Simulation summary

We ran HSE06 on Sr substituting for La in LaIr2Zn2B (space group P4/mmm) (1 in 4) and found that its electronic density of states near the Fermi level (within about 0.4 eV) is 0.262 states/eV per atom.
When In₄ZnBa (space group #63) is calculated with r2SCAN (remark: doubtful), the electronic density of states near the Fermi level (within about 0.4 eV) is 0.350 states/eV per atom.
When AuPdLa₂Mg₄ (space group #38) is calculated with r2SCAN+SOC, the electronic density of states near the Fermi level (within about 0.4 eV) is 0.572 states/eV per atom.
When CuPt₇ (space group #225) is calculated with r2SCAN, the electronic density of states near the Fermi level (within about 0.4 eV) is 1.112 states/eV per atom.
When gallium replacing zinc in ZnCuY₂As₂O₂ (space group #115) (1 in every 4 substituted) is calculated with PBEsol, the electronic density of states near the Fermi level (within about 0.4 eV) is 0.183 states/eV per atom.
We ran HSE06 on BiLa₄As₂ (space group #11) and found that its electronic density of states near the Fermi level (within about 0.4 eV) is 0.604 states/eV per atom.
When nickel replacing cobalt in In₃Co₂ (space group #164) (1 in every 12 substituted) is calculated with HSE06 (remark: doubtful: the cells may differ in a second way, such as a distortion that only some of them made, so their differences needn't come from the stated change), the electronic density of states near the Fermi level (within about 0.4 eV) is 0.231 states/eV per atom, the spin polarisation in the vicinity of the Fermi level is -21.62 %, the net spin magnetisation per cell is 15.56 μB and the largest on-site spin moment is 1.793 μB.
When Re substituting for Si in Zr2Si (space group I4/mcm) (25% Re) is calculated with LDA, the electronic density of states near the Fermi level (within about 0.4 eV) is 0.914 states/eV per atom.
We ran HSE12 on gold replacing copper in Zn₆CuIr (space group #25) (1 in every 4 substituted) and found that its electronic density of states near the Fermi level (within about 0.4 eV) is 0.222 states/eV per atom.
We ran HSE06 on cadmium replacing indium (site 1 of 5) in Sn₃In₅Au₄ (space group #160) (20% Cd doping) and found that its electronic density of states near the Fermi level (within about 0.4 eV) is 0.291 states/eV per atom.
When NbSnPtS6 (space group P3m1) is calculated with optB88-vdW, the electronic density of states near the Fermi level (within about 0.4 eV) is 0.231 states/eV per atom.
When ZnPd₂LaMg (space group #119) is calculated with r2SCAN, the electronic density of states near the Fermi level (within about 0.4 eV) is 0.473 states/eV per atom.
We ran PBEsol on a neutral ruthenium monovacancy in Al₄PtCoRu₂ (space group #65) (simulation box of 32 atoms) and found that its electronic density of states near the Fermi level (within about 0.4 eV) is 0.434 states/eV per atom, its spin polarisation in the vicinity of the Fermi level is 1.81 %, its net spin magnetisation per cell is 0.830 μB and its largest on-site spin moment is 0.331 μB.
We ran r2SCAN on NiTiP (space group #62) and found that its electronic density of states near the Fermi level (within about 0.4 eV) is 0.636 states/eV per atom.
We ran PBEsol on Nb₁₁AsTe₄ (space group #8) and found that its electronic density of states near the Fermi level (within about 0.4 eV) is 0.605 states/eV per atom.
When Co3Ru3Ni2Cu6 (space group Amm2) is calculated with r2SCAN (remark: doubtful: it relaxed to a cell whose proportions differ from the given one's by over 8%), the electronic density of states near the Fermi level (within about 0.4 eV) is 0.752 states/eV per atom, the spin polarisation in the vicinity of the Fermi level is -29.24 %, the largest on-site spin moment is 2.079 μB and the mixing enthalpy with respect to I4mm Co₃NiCu₃ and I4mm Ru₃NiCu₃ is 33.21 meV atom⁻¹.
We ran OFR2 on TaAlSe₄ (space group #10) and found that its electronic density of states near the Fermi level (within about 0.4 eV) is 0.206 states/eV per atom.
We ran LDA on a neutral interstitial carbon atom in PtCo₂ (space group #139) (simulation box of 27 atoms) and found that its electronic density of states near the Fermi level (within about 0.4 eV) is 1.128 states/eV per atom, its spin polarisation in the vicinity of the Fermi level is -37.66 %, its net spin magnetisation per cell is 30.13 μB and its largest on-site spin moment is 1.705 μB.
When Ga substituting for Sn (10-fold site) in Ti7Sn4 (space group C2/m) (1 in 12) is calculated with PBEsol, the electronic density of states near the Fermi level (within about 0.4 eV) is 1.014 states/eV per atom.
We ran optB88-vdW on a neutral zirconium monovacancy (site 2 of 5) in Zr₁₂HfMg₃ (space group #123) (simulation box of 32 atoms) and found that its electronic density of states near the Fermi level (within about 0.4 eV) is 1.125 states/eV per atom.
We ran PBEsol on iridium replacing cobalt in Heusler Co₂FeGe (1 in every 16 substituted) and found that its electronic density of states near the Fermi level (within about 0.4 eV) is 1.105 states/eV per atom, its spin polarisation in the vicinity of the Fermi level is -66.61 %, its net spin magnetisation per cell is 42.37 μB and its largest on-site spin moment is 2.786 μB.
We ran r2SCAN+rVV10 on neutral antisite cobalt on the hafnium sublattice (8-fold site) in Co₂RhHf₃ (space group #123) (simulation box of 24 atoms) and found that its electronic density of states near the Fermi level (within about 0.4 eV) is 0.514 states/eV per atom, its spin polarisation in the vicinity of the Fermi level is 42.89 %, its net spin magnetisation per cell is 11.77 μB and its largest on-site spin moment is 2.208 μB.
When hexagonal Co₃N is calculated with optB88-vdW, the electronic density of states near the Fermi level (within about 0.4 eV) is 1.327 states/eV per atom, the spin polarisation in the vicinity of the Fermi level is -43.94 % and the largest on-site spin moment is 0.842 μB.
When titanium replacing molybdenum in Mo₂Nb₃ (space group #139) (1 in every 10 substituted) is calculated with r2SCAN, the electronic density of states near the Fermi level (within about 0.4 eV) is 0.903 states/eV per atom.